Simulation summary

Task: estimate the rev-vdW-DF2 result for SiHN(CH₃)₂ on Ni-terminated δ-Ni₂Si(100), axes b < a < c.
Answer: d_min(Si–Ni), adsorbate Si to surface Ni 2.20 Å, shortest Si-Si bond length at the adsorbate/surface interface 2.87 Å, d_min(H–Ni), adsorbate H to surface Ni 1.59 Å, length of the C–N bond in the adsorbed state 1.46 Å, length of the N–Si bond in the adsorbed state 1.72 Å and length of the Si–H bond in the adsorbed state 1.70 Å

Task: estimate the rev-vdW-DF2 result for cyclo[CH(SiH)CHCHCHCH] adsorbed on Si-terminated NiSi2(111).
Answer: d_min(Si–Ni), adsorbate Si to surface Ni 2.36 Å, shortest Si-Si bond length at the adsorbate/surface interface 2.40 Å, d_min(C–Si), adsorbate C to surface Si 1.96 Å, length of the Si–H bond in the adsorbed state 1.50 Å, length of the Si–C bond in the adsorbed state 1.93 Å and longest intra-adsorbate C-C bond length 1.59 Å

Task: estimate the rev-vdW-DF2 result for adsorbed SiClI₂ on Ni/Si-terminated NiSi(111).
Answer: d_min(Si–Ni), adsorbate Si to surface Ni 2.19 Å, d_min(I–Si), adsorbate I to surface Si 2.69 Å, length of the Cl–Si bond in the adsorbed state 2.08 Å and length of the longest Si-I bond within the adsorbed species 2.76 Å

Q: What does rev-vdW-DF2 give for SiH2CH3 adsorbed on Ni(111)?
A: The d_min(Si–Ni), adsorbate Si to surface Ni is 2.19 Å, the d_min(H–Ni), adsorbate H to surface Ni is 1.55 Å, the length of the C–H bond in the adsorbed state is 1.10 Å, the length of the C–Si bond in the adsorbed state is 1.87 Å and the length of the Si–H bond in the adsorbed state is 1.77 Å.